Computed values

N2H4* dissociation into NH2NH* + H* on the Mo(321) surface at an acac coverage of 1.8 nm⁻², 1.67 nm² cell, acac: acetylacetonate; rev-vdW-DF2 (remark: this method missed its lab check on clean surfaces' barriers; the layer has a lower arrangement that the search missed; any barrier to entering the layer is left out); transition-state energy relative to the gas-phase reactant: -1.24 eV
Ru(acac)2(CO)2(ads) → Ru(acac)2(CO)(ads) + CO(ads) on O-precovered Ru(10-15) (5.9 O/nm²), 1.69 nm² cell, acac: acetylacetonate; optB88-vdW//rev-vdW-DF2 (remark: the same calculation in rev-vdW-DF2 missed its lab check on clean surfaces' barriers; the layer rearranges into a higher form than its reference, and a lower one may exist; the search may have missed a lower arrangement of the layer; any barrier to entering the layer is left out); transition-state energy relative to the gas-phase reactant: -2.09 eV